Simulation summary

[LAK ΔSCF on r²SCAN geometries] amorphous InGaZnO4, O atom (of a hydroxyl; neighbours In at 2.18 Å (which has 5 O), In at 2.23 Å (6 O), In at 2.52 Å (6 O); H at 0.970 Å; 0.97 Å from the defect) at interstitial H (charge +1; as a hydroxyl; nearest metals In at 2.6 Å, In at 2.6 Å, In at 2.8 Å, Ga at 3.3 Å and In at 3.3 Å) (remark: a learned potential made the glass; without the cell's charged background, about 0.2 eV higher per unit of positive charge): core-level O 1s binding-energy shift (relative to its element's mean in the defect-free film) = 2.00 eV
[ωB97X-D3(BJ)] gaseous ZrCl(OEt), name: chloro(ethoxo)zirconium (remark: a ground state's spin is unsure): Hirshfeld charge on the Zr atom = 0.47 e, Hirshfeld charge on the Cl atom = -0.28 e, Hirshfeld charge on the ethoxo ligand = -0.19 e, Hirshfeld spin population on the Zr atom = 1.93, Hirshfeld spin population on the Cl atom = 0.04, Hirshfeld spin population on the ethoxo ligand = 0.04
[transition-state theory on CCSD(T)//PBE0-D3(BJ) with Lindemann falloff] gas-phase reaction BH2Br → BBr + H2 (remark: the same calculation in ωB97M-V missed its lab check on main-group rates): log10 of the rate constant in s⁻¹ (300 °C, in 100 Pa of N2) = -22.6
[r²SCAN+rVV10] Ir_3 supported on hydroxylated α-Al2O3 (0001) with 15.3 bridging OH/nm², before reaction with the surface (remark: this method missed its lab check; the flat form isn't level): energy of the heaped or upright form less the flat-lying form = -0.76 eV
[HSE06-D3(BJ)//r²SCAN+rVV10] α-AlF3 (01-12) surface with one additional AlF3 unit on it, reaction Al* + F* + Hacac(g) → Al(acac)* + HF(g) at the added Al atom (originally bonded to 5 F), surface unit cell of 1.92 nm² (remark: not checked against measurements; a state may be metastable): reaction energy of the ligand's uptake = -0.67 eV
[ωB97X-D3(BJ)] gaseous Ga(NCO), name: (isocyanato)gallium: Hirshfeld charge on the Ga atom = 0.37 e, Hirshfeld charge on the isocyanato ligand = -0.37 e
[r²SCAN+rVV10] NbCl5 on the 2×1 reconstructed Si(100) surface terminated by one Cl per dimer atom, non-dissociative adsorption, θ = 0.85 nm⁻²: shortest bond from adsorbate Nb to surface Cl = 3.27 Å, largest change in Nb-Cl bond length on adsorption = 0.048 Å
[r2SCAN] amorphous In-Ga-Zn oxide (In:Ga:Zn = 4:1:1), Ga atom (bonded to 5 O at 1.86 to 2.13 Å) (the lower in coupling of 2 such), defect-free, quenched sample 4 (remark: such values missed their lab check; a learned potential made the glass): quadrupole coupling C_Q of ⁷¹Ga = 6.1 MHz, field-gradient asymmetry η = 0.71
[HSE06-D3(BJ)//r²SCAN+rVV10] SiOCH, modeled as methylated amorphous SiO2 with 2.8 Si-CH3 and 1.4 OH per nm², reaction O-H* + SnCl4 → O-SnCl3* + HCl, 1.45 nm² surface unit cell (remark: not checked against measurements; one patch of a glass that a learned potential made; the slab may have a lower form): reaction energy (from the separated reactants to the adsorbed products) = -0.15 eV, reaction energy (from the separated reactants to the separated products) = 0.19 eV, desorption energy of the gaseous product = 0.35 eV
[LC-ωPBE-D3(BJ)/SMD//B3LYP-D4] the aqueous cleavage of the Si-O bond of Si(OH)3-OSiH3 (a cluster model of SiO2) by H2SO4, 3 further explicit waters, etchant at 1 mol/L, its parts already together, associative path (remark: this method missed its lab check; the change with temperature is unreliable): log10 of the Eyring rate per bond in s⁻¹ (80 °C, 1 mol/L of preassociated etchant) = 0.9, log10 of the Eyring rate per bond in s⁻¹ (160 °C, 1 mol/L of preassociated etchant) = 1.2
[PBE0-D3(BJ)//ωB97X-D3(BJ)] gas-phase dissociative ionization e⁻ + GaMe(OtBu) → GaMe⁺ + OtBu + 2 e⁻ (remark: not checked against measurements): thermochemical threshold energy at 0 K = 10.06 eV
[harmonic transition-state theory on rev-vdW-DF2] reaction NiCp2* → Ni(cyclo[CCHCHCHCH])(Cp)* + H* on Ni/Si-terminated NiSi(111) precovered with 2.6 H per nm², 1.54 nm² surface supercell (remark: this method missed its lab check on clean surfaces' barriers; may be too fast, as any rise to the separated fragments isn't counted): log10 of the forward rate constant in s⁻¹ (200 °C) = 4.4, log10 of the forward rate constant in s⁻¹ (300 °C) = 6.1, log10 of the forward rate constant in s⁻¹ (400 °C) = 7.3
[HSE06] an interstitial O2 molecule in amorphous In-Ga-Zn oxide (In:Ga:Zn = 1:3:2), at a site beside a void where it rests at charge 0 as a triplet O2 molecule, with O bonded to no metal, and O bonded to no metal, Fermi level at the conduction band minimum, against O2 gas (remark: a learned potential made the glass; not checked against measurements, and a related check on crystals missed; without dispersion; one site in one model): formation energy (charge 0) = 1.00 eV, formation energy (charge -1) = 0.38 eV, formation energy (charge -2) = -0.78 eV
[rev-vdW-DF2] the reaction Rh(cod)* → Rh* + cod* on Rh(111), cod: 1,5-cyclooctadiene (remark: a much lower path may exist; DFT didn't follow the whole path): Rh-C distance in the transition state (breaking bond) = 2.52 Å, magnitude of the transition state's imaginary frequency (rigid slab) = 74 cm-1, net Bader charge on the adsorbate in the transition state = -0.12 e, zero-point correction to the forward barrier = -0.09 eV
[HSE06] 4H-SiC (P63mc), Pd(C), at the 2b Wyckoff position with 4 Si nearest neighbours, average distance 1.88 Å: zero phonon line (hole capture at charge +1) = 1.66 eV, relaxation energy (hole capture at charge +1) = 0.53 eV, mean phonon energy (hole capture at charge +1) = 66 meV, classical barrier to nonradiative capture (hole capture at charge +1) = 0.60 eV, emission peak if radiative (hole capture at charge +1) = 1.13 eV, emission width at 300 K (hole capture at charge +1) = 0.48 eV
[PBE0-D3(BJ)] gas-phase reaction GaH2(SiH3) → GaH2 + SiH3 (remark: not checked against measurements): bond dissociation enthalpy at 298 K = 280.1 kJ/mol, reaction entropy at 298 K and 1 bar = 133 J/(mol K)
[r²SCAN+rVV10] bis(bis(trimethylsilyl)amido)tin adsorbed on bare Cu(111), coverage 0.67 per nm², intact: shortest bond from adsorbate Sn to surface Cu = 2.58 Å, largest change in Si-C bond length on adsorption = 0.012 Å, largest change in Si-N bond length on adsorption = 0.010 Å
[r2SCAN] bixbyite In2O3 (Ia-3), N(O), zero net charge, N↑ − N↓ = 1: distance from N to In (the nearest In) = 2.14 Å, stretching force constant between N and In (the nearest In) = 8.7 eV/Å², distance from N to In (the 2nd nearest In) = 2.19 Å, stretching force constant between N and In (the 2nd nearest In) = 6.6 eV/Å², distance from N to In (the 3rd nearest In) = 2.20 Å, stretching force constant between N and In (the 3rd nearest In) = 6.0 eV/Å²
[r2SCAN] amorphous 5:1:6 indium-gallium-zinc oxide, O atom (bonded to 2 In and 2 Zn; 3.58 Å from the defect) at an O vacancy holding two H (charge +2; as one H on metal and a hydroxyl; the missing O was bonded to 2 In and 1 Ga; nearest metals Ga at 1.7 Å, In at 2.1 Å, Zn at 3.2 Å, In at 3.3 Å and Zn at 3.4 Å) (remark: such values missed their lab check; a learned potential made the glass): quadrupole coupling C_Q of ¹⁷O = 5.18 MHz, field-gradient asymmetry η = 0.59
[r2SCAN] Si dangling bond (backed by three Si) near the interface of HfO2/SiO2 on Si(001) (model 2), 0.6 Å inside the Si from interface 4, where its bottom (001) surface meets SiO2 (remark: one site in one model; shallow levels aren't counted): stable charge with the Fermi level at the VBM of Si = 0.00 e, stable charge with the Fermi level at the CBM of Si = -1 e
[HSE06 on r²SCAN+rVV10 geometries] Ga2Se3 monolayer (α-In2Se3 prototype), relaxed from a polar start, fourfold metal below and sixfold above (remark: not checked against measurements): out-of-plane 2D polarization (positive upward) = -11.77 pC/m, electrostatic potential step (vacuum above minus below) = -1.329 V
[r2SCAN] cerium oxide (CeO2) (Fm-3m), CaF2-type, under uniaxial tensile stress along [110] (remark: this method missed its lab check; in r2SCAN an instability sets in before the peak): ideal tensile strength (first peak of the true stress) = 19.0 GPa, ratio of the ideal strength to the Young's modulus = 0.110
[r2SCAN] sphalerite ZnSe, V(Se)–H(i) pair, charge +1, C2v symmetry, local vibrational mode: the highest of 3, an asymmetric Zn-H-Zn stretch: share of the mode's kinetic energy (on the defect's H) = 1, angle of the motion from a ⟨110⟩ direction (for the defect's H) = 0 degrees
[HSE06+rVV10 on r²SCAN+rVV10 geometries] lone Ni atom on a substrate-free pristine 1T-TiS2 single layer (remark: not checked against measurements): barrier to pass through the sheet from where it lands = 2.07 eV
[RPBE on r²SCAN+rVV10 geometries] one K atom on free-standing graphene with a six-atom hole (one ring) whose 6 rim atoms each carry one H (remark: not checked against measurements): barrier to pass through the sheet from where it lands = 1.74 eV
[LC-ωPBE-D3(BJ)/SMD//B3LYP-D4] breaking of the Si–Ge bond in the SiGe model compound SiH2(GeH3)-GeH3 by HF combined with HCl under aqueous conditions, reactants plus 3 explicit H2O, preformed etchant complex conc. 1 M, direct non-adduct route (remark: this method missed its lab check; ωB97M-V's barriers for Ge and SiGe are far above those from measured etch rates): Gibbs energy barrier at 25 °C (largest rise from the reactants or any minimum reached first) = 130.1 kJ/mol, log10 of the Eyring rate per bond in s⁻¹ (25 °C, 1 mol/L of preassociated etchant) = -10.0
[HSE06] β-Si3N4 (P63/m), Zr(Si), most stable configuration of each charge state (remark: not checked against measurements): change in formation energy at a hydrostatic volume change of -1.5% (charge 0) = 304 meV, change in formation energy at a hydrostatic volume change of +1.5% (charge 0) = -299 meV, change in formation energy at -2% biaxial strain in the (001) plane (charge 0) = 480 meV, change in formation energy at +2% biaxial strain in the (001) plane (charge 0) = -542 meV, change in formation energy at -1% strain under uniaxial stress along [100] in the most favourable orientation (charge 0) = 43 meV, change in formation energy at +1% strain under uniaxial stress along [100] in the most favourable orientation (charge 0) = -133 meV
[r2SCAN] polar orthorhombic ZrO2 (No. 29) with 3.12% of the anions replaced by N and 1.56% of the O sites vacant to balance charge, (111)-oriented layer strained -2% along both in-plane axes, Zr32O61N2 cell (remark: not checked against measurements): mean static permittivity (at fixed strain) = 25.1, static permittivity normal to the film (at fixed strain) = 26.6, mean optical permittivity = 5.12, static permittivity along the long axis a (at fixed strain) = 21.1, static permittivity along b (at fixed strain) = 25.5, static permittivity along the polar axis c (at fixed strain) = 28.7
[rev-vdW-DF2] Mn/1H-NbS2 monolayer with one upper-face S monovacancy (one Mn atom, no substrate), relaxed adsorption configuration, approached from below: Bader charge of Mn = 0.80 e, Hirshfeld moment of Mn = 3.27 μB, net spin moment = 3.97 μB, shortest Mn-S distance = 2.21 Å, shortest Mn-Nb distance = 2.84 Å
[r2SCAN] V_O + N near the interface of a-Al2O3 on a-InGaZnO4, 6.4 Å from interface 1 on the amorphous InGaZnO4 side (remark: one site in one model; shallow levels aren't counted; includes a wider rearrangement of the stack): stable charge with the Fermi level at the VBM of amorphous InGaZnO4 = 3 e, stable charge with the Fermi level at the CBM of amorphous InGaZnO4 = -1 e
[r²SCAN+rVV10//rev-vdW-DF2] SiCl3OH* dissociation to SiCl3* + OH* on Si-terminated MoSi2(112) (tetragonal phase) (remark: not checked against measurements): reaction energy (each species adsorbed separately) = -1.08 eV
[r²SCAN + Kubo-Greenwood on PBEsol geometries] a-Mo65Al35, melt-quench model, fixed atomic positions (remark: this method missed its lab check on glasses; a learned potential made the glass): residual resistivity = 161 μΩ cm